Simulation summary

At the PBE+D3(BJ) level, WSnSe4 (P-6m2) shows an a of 3.499 Å, a c-axis length of 12.63 Å, a calculated density of 7.665 g/cm3 and a mean distance to the closest neighbouring atom of 2.643 Å.
According to DFT (PBE), NbTaCu₂S₆ (Pmc2₁) has an a of 3.519 Å, a lattice parameter b of 11.98 Å, a c-axis length of 9.622 Å, a calculated density of 4.857 g/cm3, a mean distance to the closest neighbouring atom of 2.292 Å and a distance from tantalum to the closest atom in its first coordination shell of 2.297 Å.
According to DFT (PBE), CoNi2Al2 (Imm2) has an a of 2.675 Å, a lattice parameter b of 3.524 Å, a c-axis length of 12.77 Å, a calculated density of 6.353 g/cm3 and a mean distance to the closest neighbouring atom of 2.417 Å.
At the DFT (PBE) level, HfZrTaNb2N5 (Imm2) shows an a of 3.159 Å, a lattice parameter b of 4.452 Å, a c-axis length of 15.98 Å, a calculated density of 10.44 g/cm3 and a mean distance to the closest neighbouring atom of 2.213 Å.
According to PBE+D3(BJ), V₂ZrSSe₅ (P3m1) (under biaxial strain of -3.6% in the (0001) plane) has an a of 3.348 Å, a c-axis length of 17.90 Å, a calculated density of 5.924 g/cm3, a mean distance to the closest neighbouring atom of 2.504 Å, a distance from selenium to the closest atom in its first coordination shell of 2.482 Å and a first-shell Se bond distance (max.) of 2.649 Å.
According to DFT (PBEsol), Fe5Ni3 (C2) (-3% uniaxial strain along [010]) has an a of 4.920 Å, a lattice parameter b of 14.26 Å, a c-axis length of 2.465 Å, a calculated density of 8.741 g/cm3, a mean distance to the closest neighbouring atom of 2.444 Å and a distance from iron to the closest atom in its first coordination shell of 2.422 Å.
According to DFT (PBEsol), In6PNAs4 (Pmm2) has an a of 4.142 Å, a lattice parameter b of 12.56 Å, a c-axis length of 5.813 Å, a calculated density of 5.677 g/cm3, a mean distance to the closest neighbouring atom of 2.450 Å and a distance from arsenic to the closest atom in its first coordination shell of 2.603 Å.
According to r2SCAN meta-GGA, Sn₃Cu₁₂Sb (Pmm2) (under biaxial strain of -1.5% in the (001) plane) has an a of 5.371 Å, a lattice parameter b of 8.391 Å, a c-axis length of 4.982 Å, a calculated density of 9.173 g/cm3, a mean distance to the closest neighbouring atom of 2.601 Å and a distance from copper to the closest atom in its first coordination shell of 2.568 Å.